Computed values

compound & space group & case & method & remark & result \\
\hline
Fe2CoNi2 & No. 107 & - & EAM (force field) & doubtful: it relaxed to a cell whose proportions differ from the given one's by over 8% & Voigt–Reuss–Hill shear modulus 41.65 GPa; Young's modulus (Voigt–Reuss–Hill average) 113.8 GPa; elastic stiffness coefficient c11 146.5 GPa; elastic stiffness coefficient c12 134.9 GPa; elastic stiffness coefficient c13 139.7 GPa; elastic stiffness coefficient c33 158.6 GPa \\
Ti3Se4Te2 & - & sheet & DFT (LDA) & doubtful & work function 5.66 eV \\